Calculated properties

LiCa₃SbO₆ in R3̄c, No. 167; DFT-r2SCAN; Sb–O nearest-neighbor distance: 1.98 Å; Li–O nearest-neighbor distance: 2.25 Å; Ca–O nearest-neighbor distance: 2.29 Å
Yb2RhIrO6 in C2/m, 193Ir Mössbauer spectrum; DFT-r2SCAN; Ir isomer shift relative to Ir metal: -1.28 mm/s
Ta₄Nb₄Mo₃ in C2/m, No. 12; DFT-r2SCAN; average QTAIM charge of Ta: 0.10 e; average QTAIM charge of Nb: 0.31 e; average QTAIM charge of Mo: -0.55 e
Cs₃MgF₅ in I4/mcm, No. 140; DFT-r2SCAN; ΔE_hull: 48 meV atom⁻¹; cohesive energy (E_coh): 4.09 eV atom⁻¹; density ρ: 4.29 g/cc